Simulation summary

Task: estimate the DFT-HSE06 result for ZnCuO2 (P3m1).
Answer: theoretical bandgap 0.00 eV